AgCrF6 (space group #148) by r²SCAN+U → magnetization M 0.12 μ_B/atom
alpha-SrTa2O6 by HSE06 hybrid DFT → magnetization M 0.00 μ_B/atom
MgSnP2 (space group #122) by GGA-PBE → magnetization M 0.00 μ_B/atom
CdAsBr2 (space group #164) by r²SCAN+rVV10 → magnetization M 0.00 μ_B/atom